Calculated properties

* anatase TiO2 supercell of 16 formula units with 2 Ti replaced by Gd and 1 O vacancy, lowest arrangement found, stress-free, space group P1, the ideal anatase cell's axes a ≤ b: PBEsol on r2SCAN+rVV10 geometries (remark: not checked against measurements; the anatase cell is probably only metastable) a-axis Born effective charge averaged over the Gd atoms 3.83 e, mean Born effective charge Z*_bb of Gd 4.29 e, average dynamical effective charge of gadolinium in the c direction 4.51 e, a-axis Born effective charge averaged over the Ti atoms 5.84 e, mean Born effective charge Z*_bb of Ti 6.16 e, average dynamical effective charge of titanium in the c direction 5.27 e